Simulation summary

| compound | space group | theory | K0 [GPa] |
|---|---|---|---|
| Fe2CuGe2 | Pmma | r²SCAN | 119 |
| lanthanum dititanate | Cmc21, #36 | r²SCAN | 141 |
| In2Rh3S2 shandite | - | r²SCAN | 112 |
| V7S8 | P-1, #2 | r²SCAN | 93 |
| Zr5Pb3 | P63/mcm | r²SCAN | 105 |
| RbSb2PO12S2 | P-1, #2 | r²SCAN | 29 |
| Dy3Au3Sb4 | I-43d | r²SCAN | 89 |
| LiNbO3-type nickel titanate | - | r²SCAN+U | 198 |